Computed values

trigonal Cs3RbNa2As2 (space group P3m1) / DFT-r2SCAN / enthalpy of mixing ΔH_mix from the P63/mmc end members Rb2NaAs and Cs2NaAs 3.453 meV/atom
trigonal CsRb3Na2As2 (space group P3m1) / WC (remark: doubtful: it includes the strain energy of another functional's geometry) / enthalpy of mixing ΔH_mix from the P63/mmc end members Rb2NaAs and Cs2NaAs 2.750 meV/atom